Computed values

Calculations on C20H40CoN4O12 (P-1) with r²SCAN+rVV10 yield a closest H–O contact distance of 0.97 Å, a closest H–C contact distance of 1.08 Å, a closest C–O contact distance of 1.24 Å, a closest N–C contact distance of 1.33 Å, a nearest-neighbour C–C distance of 1.38 Å and a closest Co–O contact distance of 2.04 Å.
Calculations on MnGaAl (P42/mmc) with DFT (r2SCAN) yield a closest Mn–Al contact distance of 2.52 Å and a closest Mn–Ga contact distance of 2.52 Å.
With DFT (r2SCAN), we obtain for CaMg4Ge2 (P42/mnm) a closest Mg–Ge contact distance of 2.76 Å and a closest Ca–Ge contact distance of 3.28 Å.
Calculations on La2Pd3InGe4 (P-4m2) with DFT (r2SCAN) yield a closest Pd–Ge contact distance of 2.46 Å, a closest In–Ge contact distance of 2.71 Å and a closest La–Ge contact distance of 3.31 Å.
With DFT (r2SCAN), we obtain for RbBa2ReN4 (P21) a closest Re–N contact distance of 1.80 Å, a closest Ba–N contact distance of 2.62 Å and a closest Rb–N contact distance of 2.73 Å.
Calculations on Sr2UPuO6 (P21/c) with r²SCAN+U yield a closest U–O contact distance of 2.16 Å, a closest Pu–O contact distance of 2.32 Å and a closest Sr–O contact distance of 2.50 Å.
With r²SCAN+rVV10, we obtain for RbMgPuSe3 (Cmcm) a closest Mg–Se contact distance of 2.53 Å, a closest Pu–Se contact distance of 2.94 Å and a closest Rb–Se contact distance of 3.47 Å.
With r²SCAN+U, we obtain for LiNiPt2O6 (C2/m) a closest Ni–O contact distance of 1.93 Å, a closest Pt–O contact distance of 1.99 Å and a closest Li–O contact distance of 2.17 Å.
With DFT (r2SCAN), we obtain for CuAmSe2 (P3m1) a closest Cu–Se contact distance of 2.39 Å and a closest Am–Se contact distance of 2.86 Å.
Calculations on Rb3B6O10Br (R3m) with DFT (r2SCAN) yield a closest B–O contact distance of 1.36 Å, a closest Rb–O contact distance of 2.88 Å and a closest Rb–Br contact distance of 3.37 Å.
With DFT (r2SCAN), we obtain for RhPdPt6 (P4/mmm) a nearest-neighbour Pt–Pt distance of 2.76 Å, a closest Rh–Pt contact distance of 2.76 Å and a closest Pd–Pt contact distance of 2.77 Å.
Calculations on Ta2NiTe6 (C2/m) with r²SCAN+rVV10 yield a closest Ni–Te contact distance of 2.50 Å and a closest Ta–Te contact distance of 2.79 Å.
With r²SCAN+U, we obtain for InW2O2F6 (Cm) a closest W–O contact distance of 1.88 Å, a closest W–F contact distance of 1.90 Å and a closest In–F contact distance of 2.46 Å.
With DFT (r2SCAN), we obtain for NiRhIn2 (P4/mmm) a closest Ni–In contact distance of 2.71 Å and a closest Rh–In contact distance of 2.77 Å.
Calculations on Sr2PtAu3In4 (P-4m2) with DFT (r2SCAN) yield a closest Au–In contact distance of 2.70 Å, a closest Pt–In contact distance of 2.70 Å and a closest Sr–Pt contact distance of 3.53 Å.
Calculations on C16H13Br4N (P-1) with r²SCAN+rVV10 yield a closest C–H contact distance of 1.08 Å, a nearest-neighbour C–C distance of 1.38 Å, a closest C–N contact distance of 1.38 Å and a closest C–Br contact distance of 1.89 Å.
Calculations on TaW3 (Cmmm) with DFT (r2SCAN) yield a nearest-neighbour W–W distance of 2.72 Å and a nearest-neighbour Ta–Ta distance of 2.77 Å.
With DFT (r2SCAN), we obtain for SrPt3In3 (Pmmn) a closest Pt–In contact distance of 2.67 Å and a closest Sr–Pt contact distance of 3.18 Å.
Calculations on Np2PuF11 (Ibam) with r²SCAN+U yield a closest Np–F contact distance of 2.17 Å and a closest Pu–F contact distance of 2.38 Å.
With DFT (r2SCAN), we obtain for YNi2Si2 (P4/nmm) a closest Ni–Si contact distance of 2.30 Å and a closest Y–Si contact distance of 3.01 Å.
Calculations on La6RuAg5 (Cmmm) with DFT (r2SCAN) yield a closest La–Ru contact distance of 3.06 Å and a closest La–Ag contact distance of 3.15 Å.
With DFT (r2SCAN), we obtain for Rh2Zn5Ga (Pbam) a closest Rh–Ga contact distance of 2.51 Å and a nearest-neighbour Zn–Zn distance of 2.61 Å.
Calculations on C10H3Br2Cl2IN2 (P1) with r²SCAN+rVV10 yield a closest C–H contact distance of 1.08 Å, a closest C–N contact distance of 1.32 Å, a nearest-neighbour C–C distance of 1.39 Å, a closest C–Cl contact distance of 1.72 Å, a closest C–Br contact distance of 1.88 Å and a closest C–I contact distance of 2.09 Å.
With DFT (r2SCAN), we obtain for Ca2LaZn4Si4 (Immm) a nearest-neighbour Si–Si distance of 2.37 Å, a closest Zn–Si contact distance of 2.38 Å, a closest Ca–Si contact distance of 3.18 Å and a closest La–Zn contact distance of 3.20 Å.
With r²SCAN+rVV10, we obtain for USnTe4 (Cmc21) a closest Sn–Te contact distance of 2.95 Å, a nearest-neighbour Te–Te distance of 2.95 Å and a closest U–Te contact distance of 3.13 Å.
Calculations on La2GaGe2 (C2/m) with DFT (r2SCAN) yield a closest Ga–Ge contact distance of 2.49 Å, a nearest-neighbour Ge–Ge distance of 2.49 Å, a closest La–Ga contact distance of 3.09 Å and a closest La–Ge contact distance of 3.11 Å.
With DFT (r2SCAN), we obtain for Rb2CmF6 (P-62m) a d_NN(Cm–F) of 2.22 Å and a closest Rb–F contact distance of 2.75 Å.
Calculations on Li2InGaTe4 (I-4) with r²SCAN+rVV10 yield a closest Ga–Te contact distance of 2.62 Å, a closest Li–Te contact distance of 2.72 Å and a closest In–Te contact distance of 2.80 Å.
Calculations on Fr2AgPuBr6 (Fm-3m) with r²SCAN+U yield a closest Ag–Br contact distance of 2.85 Å, a closest Pu–Br contact distance of 2.87 Å and a closest Fr–Br contact distance of 4.05 Å.
With r²SCAN+rVV10, we obtain for tetrafluorophosphorane (P21/c) a closest P–H contact distance of 1.38 Å and a closest P–F contact distance of 1.54 Å.
Calculations on Zn6GaAl (P4/mmm) with DFT (r2SCAN) yield a closest Zn–Al contact distance of 2.76 Å, a closest Zn–Ga contact distance of 2.76 Å and a nearest-neighbour Zn–Zn distance of 2.76 Å.
With DFT (r2SCAN), we obtain for NaTlCrO4 (P21/m) a closest Cr–O contact distance of 1.63 Å, a closest Na–O contact distance of 2.37 Å and a closest Tl–O contact distance of 2.64 Å.